rhombohedral Rb3Dy3ZrS8 (#166)
functional: r2SCAN+rVV10
conduction-band density-of-states effective mass: 0.73 m0
NC (300 K): 1.6e+19 cm^-3
spacing of the two lowest CBs: 0.18 eV
hole eff. mass: 0.86 m0
valence band DOS mass: 2.0 m0
Nv at 300 K: 7.2e+19 cm^-3

orthorhombic Be(NH3)4Cl2 (#33)
functional: r2SCAN+rVV10
conduction-band density-of-states effective mass: 0.46 m0
NC (300 K): 7.8e+18 cm^-3
spacing of the two lowest CBs: 1.24 eV
hole eff. mass: 18 m0
valence band DOS mass: 16 m0
Nv at 300 K: 1.7e+21 cm^-3